Calculated properties

a hydrogen-like model (on r2SCAN+rVV10's band mass) gives aluminum at an interstitial site in In8SbAs7 (space group #216) (remark: a hydrogen-like estimate) a donor energy level below the bottom of the conduction band of 0.00 eV and an energy separation between the deepest defect level and the nearest band edge of 0.03 eV.
r2SCAN, against HSE06's band edges gives a manganese atom occupying a gallium lattice site in GaNbO4 (space group #12) a donor energy level below the bottom of the conduction band of 2.22 eV and an acceptor ionisation energy (E_A − E_V) of 3.74 eV.